Computed values

crystal  space group  functional  result
La$_2$Rh$_4$Zn$_3$  Cmce, orthorhombic  r²SCAN  mean Bader charge (La) 1.41 e; mean Bader charge (Rh) -0.81 e; mean Bader charge (Zn) 0.14 e
Nb$_2$O$_2$(SO$_4$)$_3$  Pna2$_1$, orthorhombic  r²SCAN  mean Bader charge (Nb) 2.84 e; mean Bader charge (S) 4.13 e; mean Bader charge (O) -1.29 e
t-lanthanum vanadate  -  r²SCAN  mean Bader charge (La) 2.26 e; mean Bader charge (V) 2.26 e; mean Bader charge (O) -1.13 e
ZnIr$_2$S$_4$  Fd-3m, cubic  r²SCAN  mean Bader charge (Zn) 0.92 e; mean Bader charge (Ir) 0.63 e; mean Bader charge (S) -0.55 e
Cs$_5$KF$_6$  C2/m, monoclinic  r²SCAN  mean Bader charge (Cs) 0.89 e; mean Bader charge (K) 0.89 e; mean Bader charge (F) -0.89 e
CsLiPuTe$_3$  Cmcm, orthorhombic  r2SCAN+rVV10  mean Bader charge (Cs) 0.78 e; mean Bader charge (Li) 0.87 e; mean Bader charge (Pu) 1.63 e; mean Bader charge (Te) -1.09 e
Ba8IrO2  C2/m  r2SCAN+rVV10  mean Bader charge (Ba) 0.63 e; mean Bader charge (Ir) -2.05 e; mean Bader charge (O) -1.48 e
Hf$_3$Rh$_4$Ag  R-3m, rhombohedral  r²SCAN  mean Bader charge (Hf) 1.71 e; mean Bader charge (Rh) -1.22 e; mean Bader charge (Ag) -0.28 e